## CH3C(O)2CHC(CH)O + O → CH3C(O)2CHC(C)O + OH reaction with all species adsorbed on Ir(100)
rev-vdW-DF2 results
remark: this method missed its lab check
activation barrier with respect to the separately adsorbed reactants: 1.00 eV